First-principles data

Q: What does DD-PBE0 give for interstitial O in amorphous In-Ga-O with an In/Ga atomic ratio of 1/5 (peroxide configuration when the defect charge is 0, one O coordinated by two Ga (1.97, 2.01 Å), the other by Ga (1.95 Å) and In (2.23 Å)) (remark: a learned potential made the glass; not checked against measurements, and a related check on crystals missed; one site in one model)?
A: The (0/-2) CTL below the CBM is 1.57 eV and the (0/-2) CTL above the VBM is 2.82 eV.

Q: What does rev-vdW-DF2//r2SCAN+rVV10 give for the reaction HfCl4 → HfCl3* + Cl* (dissociative adsorption) on bare bixbyite In2O3(111) (slab model with a 1.78 nm² lateral cell) (remark: not checked against measurements)?
A: The product energy referenced to the separated reactants, at the energetically preferred site found is -2.93 eV.

Q: What does r2SCAN give for Gd on Zr's site in HfZrO4 [P21] (an ordered alloy)?
A: The QTAIM charge of the Gd atom with the defect in the +1 charge state is 2.20 e and the QTAIM charge of the Gd atom with the defect in the -1 charge state is 2.20 e.

Task: estimate the HISS result for an O vacancy near the SiO₂/4H-SiC interface on the polar basal-plane faces (depth 4.0 Å from interface 1 into amorphous SiO₂, 4H-SiC Si face (0001), site bonded to 2 Si) (remark: one site in one model; shallow levels aren't counted).
Answer: stable charge state at the VBM of 4H-SiC 1 e and most stable charge state when EF lies at the CBM of 4H-SiC 0.00 e

Q: What does rev-vdW-DF2 give for the reaction cyclo[CH2CH2CHCHCH]* → CpH* + H* on Si-terminated tetragonal MoSi2(112) (remark: not checked against measurements; the surface itself rearranges)?
A: The reaction energy E_rxn, non-interacting separate adsorbates is -0.26 eV.

Q: What does ωB97M-V//ωB97X-D3(BJ) give for the reaction GaH(g) → Ga(g) + H(g) (remark: not checked against measurements)?
A: The bond dissociation energy (BDE) at 0 K is 2.79 eV.

Q: What does r2SCAN-D4//ωB97X-D3(BJ) give for gaseous OsH3 (name: osmium trihydride) (remark: not checked against measurements)?
A: The IP_vert is 8.71 eV, the adiabatic IP is 8.54 eV and the EA_vert is 0.79 eV.

Task: estimate the r2SCAN with semicore states result for a Ga atom (bonded to 4 O at 1.83 to 1.90 Å) (the lower in coupling of 2 such) in amorphous In-Ga-Zn-O (In:Ga:Zn = 3:1:2) (sample 7, generated by quenching, no defect introduced) (remark: such values missed their lab check; a learned potential made the glass).
Answer: gallium-71 quadrupolar coupling C_Q 13.6 MHz

Q: What does RPBE//r2SCAN+rVV10 give for the reaction Rh(HCOO)2* + HCOOH(g) → Rh(HCOO)3* + 0.5 H2(g) at the added Rh atom (originally bonded to 3 Rh) on Rh(111) with an adatom (1.55 nm² cell) (remark: not checked against measurements; a state may be metastable; its electronic state is in doubt; r2SCAN+rVV10's magnetism here may be an artefact)?
A: The reaction energy of the ligand uptake step is 0.59 eV.

Task: estimate the PBEsol result for Al₃Ni₂Y [P6/mmm] (crystal structure from r2SCAN).
Answer: Fermi velocity averaged over the Fermi surface 5.38 ×10⁵ m/s

Task: estimate the binary-encounter-Bethe (BEB) theory on Hartree-Fock orbitals with an ωB97M-V threshold result for gaseous IrCp(C2H4)2 (name: (cyclopentadienyl)bis(ethylene)iridium) (remark: not checked against measurements; Hartree-Fock's electronic state may differ from DFT's).
Answer: total EI cross section (50 eV) 26.0 Å², total EI cross section (70 eV) 27.4 Å², total EI cross section (100 eV) 26.6 Å², total EI cross section (200 eV) 21.1 Å², total EI cross section (500 eV) 12.4 Å² and total EI cross section (1000 eV) 7.52 Å²

Q: What does HSE06 give for interstitial F in a stack of monoclinic HfO₂(010) sandwiched between TiN(001) electrodes (N = 9.4×10¹³ cm⁻², inside the electrode at 2.3 Å from interface 1) (remark: one site in one model; the defect moves or rebonds away from this site; not checked against measurements)?
A: The E_f(EF,electrode) relative to molecular F₂ is 1.12 eV.

Task: estimate the HSE06 result for Sc_W defect in a free-standing 2H-WS₂ monolayer (remark: not checked against measurements).
Answer: neutral defect formation energy referenced to hcp Sc and bcc W 0.39 eV

Q: What does r2SCAN+rVV10 on rev-vdW-DF2 geometries give for single iridium adatom on suspended monolayer TaS₂ (1H polytype) without defects (remark: not checked against measurements; noisy, as this method makes the sheet falsely magnetic)?
A: The ΔE‡ for passage through the sheet from the most stable site is 3.26 eV.

Task: estimate the CCSD(T)//ωB97X-D3(BJ) result for the gas-phase dissociative electron attachment e⁻ + HNEtMe → CH3NHCHCH3 + H⁻ (parent molecule: ethylmethylamine) (remark: not checked against measurements).
Answer: thermochemical threshold at 0 K 3.15 eV

Q: What does r2SCAN give for a substrate-free layer, 1.76 nm thick, parallel to the (11-20) plane of Ru (ruthenium metal) [P6₃/mmc] (13-monolayer film, J ∥ [1-100], 300 K) (remark: not checked against measurements; magnetic here, unlike the bulk, perhaps spuriously; functionals differ widely on its moments)?
A: The width-normalised Sharvin conductance GSh/W is 18.2 G₀/nm, the conductance per unit cross-section in the ballistic limit is 0.803 ×10¹⁵ S/m², the ballistic conductance per unit area relative to bulk is 0.571, the relative conductivity σ/σ_bulk (constant-τ approximation, same τ for both) is 0.268 and the percentage of ballistic conductance carried by majority-spin electrons is 53 %.